LAK predicts that karrooite (MgTi2O5) (Cmcm) has a K0 of 177 GPa. In experiments on MgTi2O5 (Cmcm), the bulk modulus is 165 GPa (karrooite, pseudobrookite type, ordered cations, isothermal, K' fixed at 4, high-pressure X-ray diffraction).